First-principles data

[harmonic transition-state theory on rev-vdW-DF2] O-transfer step from adsorbed MoOI₂ to the Mo(321) surface, MoOI₂* → MoI₂* + O* (remark: this method missed its lab check on barriers; the barrier may be far too high, as the path may not begin at the reactant's lowest pose): log10 of the reverse reaction rate per site in s⁻¹ at unit coverages and 300 °C = 5.4
[harmonic transition-state theory on RPBE//rev-vdW-DF2] *N₂H₄ + *I → *NH₂NH + *HI on the mixed N/Ti-terminated TiN(100) surface: log10 of the reverse reaction rate per site in s⁻¹ at unit coverages and 300 °C = 12.6
[harmonic transition-state theory on RPBE//rev-vdW-DF2] splitting of surface-bound SiH₄ into surface-bound SiH₃ and one hydrogen adatom on the Si termination of C54-TiSi₂(111) precovered with CH₃CH(CH₃)O at an areal density of 4.4 nm⁻², slab area 1.36 × 10⁻¹⁴ cm² per cell (remark: the surface itself rearranges; an adsorbed state may be short-lived; the layer has a lower arrangement that the search missed; counts from the reactant's rearranged layer; the top may be too high, as its layer is in a higher form than the reactant's; the search may have missed a lower arrangement of the layer): log10 of the reverse reaction rate per site in s⁻¹ at unit coverages and 300 °C = 8.0
[harmonic transition-state theory on rev-vdW-DF2] scission of Si₃H₈* into SiH₃SiH₂SiH₂* and H* on the (011) face of IrSi terminated by Si (axes b < a < c) (remark: this method missed its lab check on barriers; an adsorbate has partly split; it probably has a faster way to split; no saddle was found on the path): log10 of the reverse reaction rate per site in s⁻¹ at unit coverages and 300 °C = -3.4